DFT-r2SCAN run on cubic MgO (magnesium oxide) (Fm-3m), interstitial sulfur diffusion, path: the lowest for long-range travel within one plane, charge +2 (remark: a rival form or path lies close; not checked against measurements) finished: ΔP_min, lowest principal value of the transition-state elastic dipole tensor less the orientational average of the ground-state one (P > 0 for expansion) = -15.2 eV, intermediate principal value of the saddle-point elastic dipole tensor relative to the orientation-averaged ground state (positive = expansive) = -0.7 eV, ΔP_max, largest principal elastic dipole of the transition state after subtracting the orientation-averaged ground-state dipole (positive for dilatation of the crystal) = 9.0 eV
LAK on r2SCAN geometries run on MgZnO2 (Pmc21) with Nb on 3.12% of the Zn sites (6.6×10²⁰ cm⁻³), ordered alloy, periodic array of neutral dopants, at the undoped r2SCAN lattice, no spin-orbit coupling (remark: not checked against measurements) finished: carrier group velocity at the Fermi surface divided by that of the pristine host band, corrected for the array's zone folding = 0.98, Bloch spectral weight of the unfolded band at the Fermi level EF = 97 %, Nb-derived fraction of the band at the Fermi level EF = 1.3 %, percentage contribution of the replaced atom to the undoped band at the Fermi level = 1.0 %
DFT-PBEsol run on NH2/NH-terminated β-Si3N4(0001) (6.0 NH2 nm⁻², 6.0 NH nm⁻²), band of the rock of CH3 bonded to N (mixed with the antisymmetric N-C stretch of CH3 bonded to N; the lower in wavenumber of 2 such; 10 modes per cell) at the reacting site after the step N-H* + Hf(NMe2)4 → N-Hf(NMe2)3* + HNMe2, cell area 1.5 nm² (remark: not checked against measurements; the product may have lower forms; rough, from few k-points) finished: infrared intensity per cell, sum of the two in-plane polarizations = 84 km/mol
optB86b-vdW on r2SCAN geometries run on cubic OsAl intermetallic (Pm-3m), solute Mo atoms, Δμi ≤ 0 and vacancy E_f ≥ 0 as the only bounds on the rich limits, no limits from other compounds (remark: the same calculation in r2SCAN missed its lab check) finished: activation energy for Al-vacancy-mediated diffusion at equilibrium under Os-rich conditions, referenced to the most stable site = 6.90 eV, equilibrium activation energy Q for diffusion via Al vacancies in the Al-rich limit, measured from its lowest-energy site = 8.05 eV